TiN (100), bare, MoO2Cl2 adsorbed on a full inhibitor layer of octylphosphonic acid (bound by OctPO3H2 → PC8H18O3* + ½ H2; 5.0 per nm²), less one molecule per cell,, slab cell with a surface area of 1.78 nm²; transition-state theory on optB88-vdW//r2SCAN+rVV10 (remark: not checked against measurements; its electronic state is in doubt; with estimated vibrations); Ea(molecular desorption, 400 °C) in the Arrhenius rate law: 0.87 eV; log10 of the molecular desorption rate constant in s⁻¹ at 250 °C: 8.0; log10 of the molecular desorption rate constant in s⁻¹ at 400 °C: 9.9; log10 of the molecular desorption rate constant in s⁻¹ at 550 °C: 11.1